Simulation summary

Formula, Case, Theory, Remark, Result
Ge at the coincidence-site interface formed by Ru(0001) and low (α) quartz SiO₂(0001) with O termination, "Γ = 1/0.82 atoms/nm², 13:4 interface supercell, twisted by 13.9°, SiO₂ lattice strained -0.9% and -0.9%", RPBE, "the same calculation in r2SCAN missed its lab check; an idealized interface, with no sites tried inside the SiO2; the fracture surfaces are metastable; the bare oxygen-rich face may have a lower form", "Rice-Wang change in work of separation per solute atom, solute on the Ru fracture surface (negative if embrittling) -0.51 eV"
"O in an interstitial site at the commensurate IrAl(110)/TaN(0001) interface, TaN in the WC-type structure with Ta termination", "Γ = 1/1.14 atoms/nm², 9:16 interface supercell, twisted by 5.9°, TaN lattice strained -0.4% and -4.2%", RPBE, "the same calculation in r2SCAN missed its lab check; an idealized interface, with no sites tried inside the TaN; the conductor would break within itself first", "Rice-Wang strengthening energy per solute atom (positive = strengthening, negative = embrittling), solute remaining on the IrAl surface -0.25 eV"
Zr at the Σ13 symmetric tilt grain boundary of bcc Mo with boundary plane (431) and tilt axis [1̄11], 1.01 nm² per solute atom, RPBE, only its sign in r2SCAN was checked against measurements, "Rice-Wang change in work of separation per solute atom, solute at its most stable site on either fracture surface (negative if embrittling) -0.10 eV"
Ga at the Σ17(410)[001] STGB in fcc Cu, 0.79 nm² per solute atom, PBEsol, only its sign in r2SCAN was checked against measurements, "Rice-Wang ΔW_sep per solute, no solute migration to a better surface site after cleavage (< 0 embrittling) -0.29 eV"